First-principles data

At the DFT (r2SCAN) level, orthorhombic ordered W$_{0.75}$Mo$_{0.25}$O$_{3}$ (#38) shows a formation energy per atom of -2.25 eV atom⁻¹.